Calculated properties

Compound; System; Method; Remark; Quadrupole coupling C_Q of ¹⁷O [MHz]; Field-gradient asymmetry η
amorphous InGaZnO4 quenched at 3 K/ps; "O atom (neighbours Ga at 1.90 Å (which has 4 O), Ga at 2.06 Å (5 O), In at 2.17 Å (5 O), In at 2.27 Å (5 O); 3.26 Å from the defect) at an O vacancy (charge +2; the missing O was bonded to 1 In, 1 Ga and 2 Zn; nearest metals Zn at 2.1 Å, Zn at 2.2 Å, Ga at 2.2 Å, In at 2.3 Å and Ga at 2.9 Å)"; LAK on r2SCAN geometries; "such values missed their lab check; a learned potential made the glass; the sign means little, as η is near 1"; 1.67; 0.72